First-principles data

Within HSE06, the (0001) surface of Al4V2O9 (P-3c1) (ending in Al over 3 O and Al, from the bulk band edges) is found to have an ionization energy of 5.61 eV.
The (10-10) surface of YScO3 (P63cm) (ending in O over YScO, O and YScO3, from the bulk band edges) was studied in r2SCAN, where its ionization energy equals 5.21 eV.
The (11-20) surface of trigonal SrB<sub>12</sub>H<sub>12</sub> (P31c) (top layer H (out of BH<sub>2</sub>), then H (out of BH), H, B (out of BH), BH, B, BH (out of BH<sub>2</sub>) and BH, from the bulk band edges) was studied in r2SCAN, where its ionization energy equals 8.09 eV.
Within HSE06, the (001) surface of triclinic GaInZnTe<sub>3</sub>S (P1) (top layer a half-occupied layer of Ga, then Te, from the bulk band edges) is found to have an ionization energy of 6.05 eV.
Within r2SCAN, the (31-1) surface of monoclinic Pb<sub>2</sub>SO<sub>4</sub>F<sub>2</sub> (C2/c) (top layer O (out of PbOF), then PbF (out of PbOF) and S, from the bulk band edges) is found to have an ionization energy of 6.37 eV.
The (100) surface of cubic antiperovskite Na<sub>3</sub>OCl (top layer Na<sub>2</sub>O, then NaCl, from the bulk band edges) was studied in r2SCAN, where its ionization energy equals 4.41 eV.
Within r2SCAN, the (10-11) surface of ternary skutterudite Rh<sub>2</sub>Ge<sub>3</sub>Se<sub>3</sub> (R-3) (top layer a half-occupied layer of Ge<sub>2</sub>Se<sub>2</sub>, then GeSe<sub>2</sub>, Ge, 4 Rh, Ge, GeSe<sub>2</sub>, Ge<sub>2</sub>Se<sub>2</sub> and GeSe<sub>2</sub>, from the bulk band edges) is found to have an ionization energy of 4.94 eV.
The (010) surface of orthorhombic Cd<sub>4</sub>Te<sub>3</sub>Se (Pmm2) (top layer CdTe, then CdTe and CdTe, from the bulk band edges) was studied in HSE06, where its ionization energy equals 5.74 eV.
Within r2SCAN+rVV10, the (110) surface of cubic ZnCd<sub>3</sub>Te<sub>4</sub> (P-43m) (top layer CdZnTe<sub>2</sub>, then Te, from the bulk band edges) is found to have an ionization energy of 5.53 eV.
Within HSE06, the (121) surface of vysotskite (PdS) (P42/m) (ending in S over S and Pd, from the bulk band edges) is found to have an ionization energy of 6.36 eV.
Within r2SCAN+rVV10, the (100) surface of C12H8Ag2N4 (C2/c) (ending in half a plane of Ag over N, from the bulk band edges) is found to have an ionization energy of 5.81 eV.
Within HSE06, the (11-1) surface of alpha-V<sub>2</sub>Zn<sub>2</sub>O<sub>7</sub> (C2/c) (top layer O, then O and ZnO, from the bulk band edges) is found to have an ionization energy of 8.20 eV.
The (11-20) surface of Cd4ZnO5 (R3m) (ending in Cd4ZnO5 over Cd4ZnO5, from the bulk band edges) was studied in r2SCAN, where its ionization energy equals 5.73 eV.
Within HSE06, the (10-11) surface of SrMg2Sb2 (P-3m1) (ending in Mg over Sb, from the bulk band edges) is found to have an ionization energy of 4.02 eV.
Within r2SCAN, the (100) surface of monoclinic PdSe<sub>2</sub> (top layer Se, then Pd, from the bulk band edges) is found to have an ionization energy of 5.74 eV.
The (110) surface of orthorhombic BeZnTe<sub>2</sub> (Pmn2<sub>1</sub>) (top layer BeZnTe2, then BeZnTe2, from the bulk band edges) was studied in HSE06, where its ionization energy equals 5.44 eV.